HSE06 gives P on N's site in β-Si3N4 (space group P63/m) (charge +1, spin 1/2, on the N site with 3 Si at a mean 1.73 Å, about C3h symmetry, nucleus: Si with 3 N at 1.70 to 1.71 Å and 1 P at 2.12 Å, 2.12 Å from the atom with the most spin, mean of 3 alike) (remark: this charge is never the stable one) a net spin on the atom (in its Voronoi cell) of 0.010 electrons, a net s spin on the atom (in its PAW sphere) of -0.002 electrons, a net p spin on the atom (in its PAW sphere) of -0.006 electrons and a net d spin on the atom (in its PAW sphere) of 0.004 electrons.
PBEsol predicts that the polar o-phase of HfO₂ (Pca2₁) ((101) film at 0% biaxial strain, single domain, axis 1 the long one and 3 along the polarization as counted from fluorite) (remark: not checked against measurements) has a piezoelectric constant e33 of -1.34 C/m², a piezoelectric constant e31 of -1.53 C/m², a piezoelectric constant e32 of -1.40 C/m², a piezoelectric constant e15 of -0.23 C/m² and a piezoelectric constant e24 of 0.68 C/m².
rev-vdW-DF2 gives PH* on the Si-terminated RhSi(011) surface (MnP structure type, axes b < a < c) a shortest bond from adsorbate P to surface Si of 2.34 Å, a shortest bond from adsorbate P to surface Rh of 2.44 Å and a P-H bond length within the adsorbate of 1.44 Å.
TASK predicts that an extra hydrogen atom in an interstitial position near the boundary between HfO₂ (amorphous) and WS₂ (monolayer) (0.4 Å into the monolayer WS2 from interface 2, bonded to 1 O at charge +1, bonded to 1 Hf at charge -1) (remark: one site in one model; one charge is only metastable; the same calculation in HSE06 missed its lab check) has a transition level above valence band of monolayer WS2 (+1/0) of 4.09 eV and a transition level above valence band of monolayer WS2 (+1/-1) of 2.48 eV.
HSE06 gives near-interfacial V_O in an amorphous ZrO₂/Al₂O₃ bilayer, both layers amorphous (1.8 Å into the amorphous ZrO2 from interface 1, total charge +1, reaction: H in the O vacancy → the vacancy + H on a nearby anion) (remark: one path at one site in one model; an end point may not be fully relaxed; the path dips below its start; not checked against measurements) a forward barrier of 3.15 eV.
PBE0-D3(BJ) predicts that gaseous SiFCl3 has a dipole moment of 0.56 D, a HOMO energy of -9.64 eV, a theoretical HOMO-LUMO gap of 8.96 eV, a zero-point energy of 22.6 kJ/mol, a standard entropy at 298 K of 332 J/(mol K) and a harmonic wavenumber of the strongest infrared band of 638 cm-1.
r2SCAN+rVV10 predicts that a surface O atom (bonded to H and Zn, and to Ga of the adsorbate; 0.5 Å above the adsorbate-free surface's top heavy atom) beside the adsorbed product of the step O-GaEt2* + H2O → O-GaEt(OH)* + C2H6 (earlier: GaEt3 binds at O-H and loses Et as C2H6) on hydroxylated w-ZnO(0001) with a bridging OH coverage of 5.6 nm⁻² (coverage 0.92 per nm²) (remark: the slab has an unscreened polarization field; the product may have lower forms) has a bond length O-H of 0.97 Å, a bond length O-Zn of 2.01 Å and a bond length O-Ga (to the adsorbate) of 1.95 Å.
TASK predicts that near-interfacial V_O in an amorphous Hf₀.₅Zr₀.₅O₂/SiO₂ bilayer, both layers amorphous (3.1 Å into the amorphous SiO2 from interface 1, at a site bonded to 2 Si) (remark: one site in one model; not converged with the cell's size; the same calculation in HSE06 missed its lab check) has a transition level above valence band of amorphous Hf0.5Zr0.5O2 (+2/0) of 2.38 eV.
LDA on r2SCAN+rVV10 geometries predicts that an isolated slab with 6 metal-atom layers built from bulk ferroelectric Pca21 Hf₀.₅Zr₀.₅O₂ in the (010) orientation (polar axis c, Hf and Zr in alternate planes, with 1 × (O added as a peroxide) on each face per 27 Å² cell) (remark: not checked against measurements) has a surface energy (mean of both faces, relative to the crystal and free O2 at 0 K) of 2.00 J/m², an energy relative to the bulk monoclinic (P21/c) phase and free O2 at 0 K of 595.1 meV per cation, an energy of the crystal that it was cut from relative to the bulk monoclinic (P21/c) phase of 43.3 meV per cation, an energy change from the bare film (per O added as a peroxide, taking up O2, negative if favorable) of -0.045 eV and a magnitude of the difference between its faces' vacuum levels of 0.09 eV.
HSE06 + transition-state theory with a kT/h prefactor predicts that a regular Si-O bond near the interface of HfO2/SiO2 on Si(001) (1.7 Å into the amorphous SiO2 from interface 1, the upper (001) face of Si against SiO2, total charge 0, reaction: among the atoms of Si-O + H2O, a step that breaks Hf-O and O-H and forms O-H and Si-O) (remark: one path at one site in one model; a more direct path may be much lower; an end point may not be fully relaxed; not checked against measurements) has a log10 of the zero-point-corrected forward rate per second (at 125 °C) of -24.2, a log10 of the zero-point-corrected forward rate per second (at 400 °C) of -8.8, a log10 of the zero-point-corrected reverse rate per second (at 125 °C) of 6.1 and a log10 of the zero-point-corrected reverse rate per second (at 400 °C) of 9.1.
HSE06 on r2SCAN geometries predicts that Si (elemental silicon) (space group Fd-3m) (in biaxial tension in (110), equal strains in the plane, free along its normal) (remark: on a coarse k-mesh that may miss the band edges) has a band gap (at r2SCAN's highest stress) of 0.23 eV.
r2SCAN+rVV10//PBE0-D3(BJ) gives the gas-phase reaction Si(CH3)3(N(CH3)2) → SiH(CH3)3 + CH3NCH2 (remark: not checked against measurements) a reaction enthalpy at 298 K of 152.3 kJ/mol.
DD-PBE0 predicts that a water interstitial (H2O or 2 OH) in a-InGaZnO₄ (low density, 5.53 g cm⁻³) (at a site beside a void where it rests at charge 0 as two hydroxyls, with O bonded to Ga at 1.97 Å, Zn at 2.01 Å, and O bonded to Ga at 1.90 Å, Ga at 1.91 Å, Fermi level at the conduction band minimum, against water vapour) (remark: a learned potential made the glass; not checked against measurements, and a related check on crystals missed; without dispersion; one site in one model; includes a lasting rearrangement of the glass) has a formation energy (charge 0) of -0.87 eV.
r2SCAN+rVV10 predicts that a (001)-oriented SrRuO₃/P4mm-KNbO₃/SrRuO₃ heterostructure with RuO₂-terminated electrodes under short-circuit boundary conditions (17 cation planes thick, ending in KO, cubic perovskite SrRuO3 strained to fit the film, abrupt single-domain model) (remark: not checked against measurements) has an out-of-plane zero-field polarization of the structure in the film's middle of 26.5 μC/cm², an out-of-plane strain in the film's middle (relative to the bulk at the same in-plane lattice) of -0.9 % and a mean out-of-plane polar cation-anion offset in the bulk of 0.14 Å.
B2GP-PLYP-D3(BJ)//ωB97X-D3(BJ) predicts that the gas-phase dissociation GeH2Et2 → GeHEt2 + H (remark: not checked against measurements) has a bond dissociation energy at 0 K of 3.54 eV.
transition-state theory on rev-vdW-DF2//r2SCAN+rVV10 (no better than guessing on published processes) predicts that the initial uptake of methoxo(methyl)bis(methylcyclopentadienyl)hafnium after the inhibitor 3-hexyne (100 Pa; a layer with a one-molecule gap in each cell wherever it stays) on clean Cu(111) surface versus an a-SiO₂ surface with 4.1 OH groups per nm² (precursor at 10 Pa) (remark: this method missed its lab check on sticking probabilities; first steps on ideal surfaces, not a film's selectivity; one patch of a glass that a learned potential made; the limits are for a further step that takes 1 s or no time; the reference surface relaxed to a lower form; the slab has a lower form; this approach missed its lab check on selectivity) has a lower limit of log10 of the uptake rate on Cu(111) over that on SiO2 (150 °C) of -11.7, a lower limit of log10 of the uptake rate on Cu(111) over that on SiO2 (350 °C) of -8.3, a upper limit of log10 of the uptake rate on Cu(111) over that on SiO2 (150 °C) of -3.4 and a upper limit of log10 of the uptake rate on Cu(111) over that on SiO2 (350 °C) of -2.7.
CCSD(T)//ωB97X-D3(BJ) predicts that the gas-phase ligand-exchange reaction Al(CH₃)₂Cl + SiH₃N(CH₃)₂ → Al(N(CH₃)₂)(CH₃)Cl + SiH₃CH₃ (remark: not checked against measurements) has an activation enthalpy at 298 K (from separated reactants, singlet path) of 5.4 kJ/mol.
r2SCAN-D4//ωB97X-D3(BJ) gives the gas-phase dipolar dissociation e⁻ + IrF(CO)₃ → IrF(CO)₂⁻ + CO⁺ + e⁻ (remark: not checked against measurements) a thermochemical threshold energy at 0 K of 13.39 eV.
r2SCAN+rVV10 gives MoOCl4 adsorbed on a-SiO₂ (4.1 Si-CH₃/nm²) (1.45 nm² cell) (remark: not checked against measurements; one patch of a glass that a learned potential made; the slab may have a lower form) a molecular adsorption energy (negative if bound) of -0.59 eV.
harmonic transition-state theory on rev-vdW-DF2 gives the reaction Ti(CH3CH(CH3)OH)(CH3CH(CH3)O)2N* → Ti(CH3CH(CH3)O)2N* + CH3CH(CH3)OH* on N/Ti-terminated TiN(100) (remark: this method missed its lab check on barriers) a log10 of the forward rate constant in s⁻¹ (200 °C) of 9.0, a log10 of the forward rate constant in s⁻¹ (300 °C) of 9.7, a log10 of the forward rate constant in s⁻¹ (400 °C) of 10.3 and a log10 of the backward rate constant in s⁻¹ (300 °C, per site at unit coverages) of 12.2.
r2SCAN+rVV10 predicts that NO on a (2×1)-O overlayer at threefold hollows on Mo(110), θ_O = 1/2 ML (coverage 0.89 per nm², intact) (remark: a bond of the surface opens) has a shortest bond from adsorbate N to surface Mo of 2.00 Å, a shortest bond from adsorbate O to surface Mo of 2.02 Å and a largest change in N-O bond length on adsorption of 0.214 Å.
r2SCAN+rVV10//rev-vdW-DF2 predicts that the reaction 7/3 IrAl(s) + IrCl(CO)3(g) → Al2O3(s) + 10/3 Ir(s) + 3 C(s) + 1/6 [AlCl3]2(g) (remark: this method missed its lab check, putting depositions too far uphill) has an electronic reaction energy of -9.63 eV, a reaction free energy with each gas at 1 bar (200 °C) of -8.17 eV, a reaction free energy with each gas at 1 bar (300 °C) of -7.88 eV and a reaction free energy with each gas at 1 bar (400 °C) of -7.59 eV.
r²SCAN predicts that an O atom (bonded to 3 In; 3.22 Å from the defect) at an O vacancy holding one H (charge +1; as H on metal; the missing O was bonded to 3 In and 1 Zn; nearest metals In at 2.1 Å, In at 2.2 Å, Zn at 2.4 Å, In at 2.8 Å and In at 3.4 Å) in amorphous In-Ga-Zn-O (In:Ga:Zn = 10:1:1) (remark: such values missed their lab check; a learned potential made the glass) has a quadrupole coupling C_Q of ¹⁷O of -3.20 MHz and a field-gradient asymmetry η of 0.27.
scalar-relativistic MP2 gives an isolated pair of neutral Li and I atoms (lowest electronic state found, relative to the separate atoms) (remark: not checked against measurements) an interaction energy (0.9 Å apart) of 57.30 eV, an interaction energy (1 Å apart) of 38.60 eV, an interaction energy (1.1 Å apart) of 26.59 eV, an interaction energy (1.2 Å apart) of 18.25 eV, an interaction energy (1.3 Å apart) of 12.10 eV and an interaction energy (1.4 Å apart) of 7.473 eV.
r2SCAN-D4//ωB97X-D3(BJ) predicts that ion-pair dissociation of gaseous Ag(PH₃) into Ag⁻ and PH₃⁺ by electron impact (remark: not checked against measurements) has a thermochemical threshold energy at 0 K of 8.78 eV.
RPBE ΔSCF on r2SCAN+rVV10 geometries gives a surface Ti atom (bonded to 8 Si, and to C of the adsorbate; level with the adsorbate-free surface's top heavy atom) beside reacted octafluorocyclobutane (split into F (on Ti), C4F5 (on Ti) and 2 × F (on Si and Ti)) on bare C54-TiSi2(001) (coverage 0.64 per nm²) (remark: its lab check passed, but had no case like this; the thin slab distorts; the surface is metastable, as it has a lower form; other products may be lower) a core-level Ti 2p3/2 binding-energy shift (relative to the substrate's own line) of 0.51 eV.
LDA gives anatase TiO2 with 1 Zn for Ti and 1 O vacancy in 8 formula units (lowest arrangement found, stress-free) (remark: the same calculation in r2SCAN+rVV10 missed its lab check; these methods wrongly put other TiO2 phases below rutile) an energy relative to the rutile phase of 10.1 meV per formula unit.
B2GP-PLYP-D3(BJ)//ωB97X-D3(BJ) gives the gas-phase dissociation Ga(EtCp)Me → Ga(EtCp) + CH3 (remark: not checked against measurements) a bond dissociation energy at 0 K of 0.27 eV.
ωB97M-V//PBE0-D3(BJ) predicts that the gas-phase reaction GaH2(NiPr2) → GaH2(NHiPr) + propene (remark: not checked against measurements) has an activation enthalpy at 298 K (one step) of 289.4 kJ/mol, a Gibbs energy of activation at 298 K and 1 bar (one step) of 287 kJ/mol, a Gibbs energy of activation at 500 K and 1 bar (one step) of 286 kJ/mol and a Gibbs energy of activation at 700 K and 1 bar (one step) of 285 kJ/mol.
transition-state theory on rev-vdW-DF2//r2SCAN+rVV10 (no better than guessing on published processes) predicts that the initial uptake of MoCl5 after the inhibitor ethanol (100 Pa; a full layer wherever it stays) on clean Mo(110) vs. a-Si₃N₄, σ(NH₂) = 4.3 nm⁻², σ(NH) = 4.3 nm⁻² (precursor at 10 Pa) (remark: this method missed its lab check on sticking probabilities; first steps on ideal surfaces, not a film's selectivity; one patch of a glass that a learned potential made; the slab has a lower form; this approach missed its lab check on selectivity; uptake on Mo(110) is rough; uptake on Si3N4 is rough) has a log10 of the uptake rate on Mo(110) over that on Si3N4 (250 °C) of 0.0 and a log10 of the uptake rate on Mo(110) over that on Si3N4 (400 °C) of 0.5.
PBEsol ΔSCF on r2SCAN geometries gives an O atom (bonded to 3 Hf at 2.03 to 2.15 Å; 3.9 Å into the monoclinic HfO2(010) from the electrode's outer plane) in a stack of monoclinic HfO2(010) between Mo(110) electrodes with 5.6 more O per nm² (remark: atoms' shifts narrowly missed their lab check; one small model of the interface; the oxide's binding energies are probably too high) a core-level O 1s binding energy (from the Fermi level, calibrated to one measured line) of 530.80 eV.
PBE0-D3(BJ)/SMD//B3LYP-D4 predicts that the reaction of H₃PO₄ with the tin silicate model compound Sn(OH)₃-OSi(OH)₃ to break the Sn–O bond under aqueous conditions (3 further explicit waters, etchant at 1 mol/L, a path on which the metal first binds the new group) (remark: this method missed its lab check; includes the metal's uptake of water; the metal may hold too few waters; forms with a further bridge, which can be much lower, were left out) has a Gibbs energy of the reactant complex relative to the separated reactants (25 °C) of -27.6 kJ/mol, a Gibbs energy of the first transition state relative to the separated reactants (Sn-O forms, 25 °C) of -5.8 kJ/mol, a Gibbs energy of the first intermediate relative to the separated reactants (with the bond whole and a new group other than water on the metal, 25 °C) of -65.3 kJ/mol, a Gibbs energy of the second transition state relative to the separated reactants (2 H transfers, 25 °C) of -41.7 kJ/mol, a Gibbs energy of the second intermediate relative to the separated reactants (with the bond whole and a new group other than water on the metal, 25 °C) of -43.1 kJ/mol and a Gibbs energy of the product complex relative to the separated reactants (25 °C) of -47.2 kJ/mol.